Computed values

Within HSE12s, Al substituting for Ni in Mn5Ni [P-62m] (25% Al) (remark: doubtful: the cell isn't fully relaxed) is found to have a DOS near E_F (about ±0.4 eV) of 0.539 states/eV per atom.